Simulation summary

Within r²SCAN, Sc at the Cu position (site 1 of 2) in kesterite-type Cu$_2$ZnSnS$_4$ (1 in 8) is found to have a substitution energy of -1.4 eV.
Within mBEEF, Sb at the Te position (site 1 of 4) in WSTe (P1) (1 in 8) (remark: doubtful: it includes the strain energy of another functional's geometry) is found to have a substitution energy of 1.2 eV.
Within optB88-vdW, Ga at the Al position (4-fold site) in Ca$_2$Al$_2$O$_5$ (Fmmm) (1 in 8) (remark: doubtful: it includes the strain energy of another functional's geometry) is found to have a substitution energy of 3.1 eV.
Cl substituting for B in AlB2-type TiB2 (P6/mmm) (1 in 16) was studied in TPSS (remark: doubtful: it includes the strain energy of another functional's geometry), where its substitution energy equals 8.5 eV.
Within r²SCAN, Cd at the Mg position in Mg$_2$Rh (I4/mcm) (1 in 16) is found to have a substitution energy of 0.3 eV.
Within PET-OMAD-S (machine-learned potential), In substituting for Al in Co2AlSi2 (P-3m1) (1 in 9) is found to have a substitution energy of 2.1 eV.
Ge at the Se position in Cu$_2$ZnSnSe$_4$ (I$\bar{4}$2m) (1 in 16) was studied in HSE (remark: doubtful: it includes the strain energy of another functional's geometry), where its substitution energy equals 2.8 eV.
Within N12, In at the Ag position (4-fold site) in Sr$_2$Ag$_3$ZnAl$_4$ (C222) (1 in 9) is found to have a substitution energy of -0.2 eV.
Within GGA-PBEsol, Cd at the Si position in Cu$_2$ZnSiS$_4$ (Pmn2$_1$) (1 in 4) is found to have a substitution energy of 1.8 eV.
Within SG4, W at the Nb position in Zr$_3$NbCu$_2$ (P4/mmm) (1 in 4) is found to have a substitution energy of 0.0 eV.
Within optB88-vdW, S substituting for Se in TiSe (P-6m2) (1 in 18) (remark: doubtful: it includes the strain energy of another functional's geometry) is found to have a substitution energy of -0.9 eV.
Bi at the Se position (site 2 of 5) in Ti$_2$Sn$_3$Se$_{10}$ (P$\bar{1}$) (1 in 20) was studied in HSE06+D3(BJ) (remark: doubtful: it includes the strain energy of another functional's geometry), where its substitution energy equals 1.0 eV.